First-principles data

Al<sub>47</sub>PbSi<sub>16</sub> [I4/mmm]
functional: PBEsol
magnetization M: 0.0 μB per atom

sodium ethanedioate [P-1]
functional: r2SCAN+rVV10
magnetization M: 0.0 μB per atom

Cs2ThCl4F2 [C2/m]
functional: r2SCAN+rVV10
magnetization M: 0.0 μB per atom

Sr2La6O9 [R-3m]
functional: r²SCAN
remark: the magnetic order is undecided
magnetization M: 0.1 μB per atom